First-principles data

r2SCAN+U+rVV10 gives Co(AsF6)2 (P-1) an energy above hull of 0.0 meV/atom and a density of 4.11 g/cm³.
r2SCAN gives Ag7SrF12 (Cm, no. 8) a mean Bader basin volume (Ag) of 18.2 Å³, a mean Bader basin volume (Sr) of 16.5 Å³ and a mean Bader basin volume (F) of 13.1 Å³.
r2SCAN predicts that Mo3W (Cmmm, no. 65) has a mean Bader charge (W) of -0.11 e and a mean Bader charge (Mo) of 0.04 e.
HSE06 predicts that K2AcPuTe4 (P2/m) has a computed band gap of 2.2 eV.